pristine GaAs (110) facet, surface Ga atom (bonded to 3 As, and to O of the adsorbate; 0.4 Å below the adsorbate-free surface's top heavy atom) beside intact adsorbed hexafluoroacetylacetone (enol), coverage 0.74 per nm²
functional: HSE06 ΔSCF on r2SCAN+rVV10 geometries
remark: its lab check passed, but had no case like this
Ga 2p3/2 relative binding energy (substrate line set to zero): 0.02 eV